Computed values

r2SCAN+D3(BJ) run on Li2MgS4Sn (space group Pc) (remark: doubtful: it includes the strain energy of another functional's geometry) finished: E_f = -1.30 eV atom⁻¹
PBEsol run on Sc4Hf4Bi3As (space group I4mm) finished: E_f = -0.55 eV atom⁻¹
vdW-DF-C09 run on Hf2S8SnZr (space group Pm), sheet, thickness 1 layer (remark: doubtful: it includes the strain energy of another functional's geometry) finished: E_f = -1.38 eV atom⁻¹
HSE06 run on MoN8U2W (space group I4/mmm) finished: E_f = -0.36 eV atom⁻¹
MACE-MPA-0 (machine-learned potential) run on IrRuSi2Sr (space group I-4m2) finished: E_f = -0.81 eV atom⁻¹
r²SCAN run on BaIr2Sn2 (space group I4/mmm) (remark: doubtful: it includes the strain energy of another functional's geometry) finished: E_f = -0.46 eV atom⁻¹
PET-OMAD-S (machine-learned potential) run on GaInLa (space group P-62m) finished: E_f = -0.58 eV atom⁻¹
rMS-RPBEl run on YGeS (space group P4/nmm) (remark: doubtful: it includes the strain energy of another functional's geometry) finished: E_f = -1.36 eV atom⁻¹
LDA run on AlFe3InSi3 (space group P-1) (remark: doubtful: it includes the strain energy of another functional's geometry) finished: E_f = -0.46 eV atom⁻¹
PBEsol run on BVO (space group C2) finished: E_f = -1.95 eV atom⁻¹
PET-OMat-S (machine-learned potential) run on AsC2GaMn4 (space group P-6m2) finished: E_f = -0.14 eV atom⁻¹
PBEsol run on Ge3Ni2Pd2Ru4Si5 (space group Cm) finished: E_f = -0.52 eV atom⁻¹
PET-MAD-S 1.6 (machine-learned potential) run on Ca2In3MgZn8 (space group P-4m2) finished: E_f = -0.17 eV atom⁻¹
HSE06 run on Na6OTe2 (space group P-3m1) finished: E_f = -1.08 eV atom⁻¹
r2SCAN+D3(BJ) run on Hf3Se10Zr2 (space group C2/m) finished: E_f = -1.56 eV atom⁻¹
OFR2 run on NaO2Tl (space group I41/amd) (remark: doubtful: it includes the strain energy of another functional's geometry) finished: E_f = -1.15 eV atom⁻¹